Formula; Space group; Method; Optical absorption per unit volume of a small spherical particle in water between 400 and 700 nm [μm²/μm³]; Optical absorption per unit volume of a small spherical particle in water between 700 and 1350 nm [μm²/μm³]
Ga2 Hf2 Rh1; P4/mbm, no. 127; r²SCAN; 12; 5.5
As1 Ba2 Pd4 Sn3; P-4m2, no. 115; r²SCAN; 31; 4.8
As2 Bi2 Ga1 Ni7; I4/mmm, no. 139; r²SCAN; 17; 3.2
B4 Mg1 Os3; Cmcm, no. 63; r²SCAN; 8.2; 5.9
Sc3Zn4Ge4; C2/m; r²SCAN; 11; 4.6
Ag1 In1; P-6m2, no. 187; r²SCAN; 7.7; 2.1
Al1 Au3; C2/m, no. 12; r²SCAN; 19; 3.0
YMg9Zn3; C2/m; r²SCAN; 9.5; 2.6
Au6 Mg1 Zn5; Cmmm, no. 65; r²SCAN; 12; 1.9
Al1 Ni6 Sc2; P-3m1, no. 164; r²SCAN; 16; 4.2
Cu1 Sr2 Zn7; P-4m2, no. 115; r²SCAN; 23; 3.5
Al1 Pd1 Pt1; P6_3/mmc, no. 194; r²SCAN; 21; 4.6
Ni3 Te2; P2_1/m, no. 11; r²SCAN; 25; 6.4
Y3MgRh4; R-3m; r²SCAN; 24; 5.7
Ag2 Al1 Ba1; R-3m, no. 166; r²SCAN; 40; 5.3
Al3 Cu1 Ti2; R-3m, no. 166; r²SCAN; 17; 5.3
C1 Ce2 Sc2 Si2; I4/mmm, no. 139; r²SCAN; 15; 4.9
Al1 Ir1 Mn1 Ru1; F-43m, no. 216; r²SCAN; 10; 4.1
Ca2Rh3ZnAs4; P-4m2; r²SCAN; 26; 6.9
Ge2SbS3; P21/m; r²SCAN+rVV10; 7.7; 3.7
Ag3 Bi2 Se6 Sn1; C2/m, no. 12; r²SCAN; 6.5; 2.5
Hf1 P4 Pd4 Zr2; Pm, no. 6; r²SCAN; 12; 3.6
Mg4 Ni3 Pd1; R-3m, no. 166; r²SCAN; 22; 5.1
Ge1 Te3; Pmm2, no. 25; r²SCAN+rVV10; 11; 4.4